Computed values

LAK on r2SCAN geometries run on amorphous 3:1:1 indium-gallium-zinc oxide, hydroxyl's O at interstitial H (charge -1; with two electrons trapped on metals) (remark: such values missed their lab check; a learned potential made the glass; most sites may ionize in a larger cell; some sites aren't minima in HSE06; most sites include a lasting rearrangement of the glass; most sites are probably less stable than at charge +1) finished: size of the quadrupole coupling C_Q of ¹⁷O (mean over 33 sites) = 5.69 MHz, size of the quadrupole coupling C_Q of ¹⁷O (lowest of 33 sites) = 2.98 MHz, size of the quadrupole coupling C_Q of ¹⁷O (highest of 33 sites) = 7.18 MHz, scatter (1σ) of the size of the quadrupole coupling C_Q of ¹⁷O (over 33 sites) = 1.16 MHz, size of the quadrupole coupling C_Q of ¹⁷O (mean over the 9 sites where it's bonded to 2 In) = 6.05 MHz, size of the quadrupole coupling C_Q of ¹⁷O (mean over the 10 sites where it's bonded to 2 In and 1 Zn) = 5.60 MHz
HSE06 on r2SCAN geometries run on amorphous InZnO_x (In/Zn = 2/1), hydroxyl's O at interstitial H (charge -1; with two electrons trapped on metals) (remark: such values missed their lab check; a learned potential made the glass; most sites may ionize in a larger cell; some sites aren't minima in HSE06; most sites include a lasting rearrangement of the glass; most sites are probably less stable than at charge +1) finished: size of the quadrupole coupling C_Q of ¹⁷O (mean over 33 sites) = 5.43 MHz, size of the quadrupole coupling C_Q of ¹⁷O (lowest of 33 sites) = 4.10 MHz, size of the quadrupole coupling C_Q of ¹⁷O (highest of 33 sites) = 7.49 MHz, scatter (1σ) of the size of the quadrupole coupling C_Q of ¹⁷O (over 33 sites) = 0.79 MHz, size of the quadrupole coupling C_Q of ¹⁷O (mean over the 6 sites where it's bonded to 2 In) = 5.58 MHz, size of the quadrupole coupling C_Q of ¹⁷O (mean over the 7 sites where it's bonded to 2 In and 1 Zn) = 5.27 MHz
r2SCAN meta-GGA run on amorphous Ga-Zn oxide (Ga:Zn = 1:1), hydroxyl's O at interstitial H (charge -1; with two electrons trapped on metals) (remark: such values missed their lab check; a learned potential made the glass; some sites may ionize in a larger cell; most sites include a lasting rearrangement of the glass) finished: size of the quadrupole coupling C_Q of ¹⁷O (mean over the 6 sites where it's bonded to 2 Zn) = 6.02 MHz, size of the quadrupole coupling C_Q of ¹⁷O (mean over the 6 sites where it's bonded to 3 Zn) = 4.16 MHz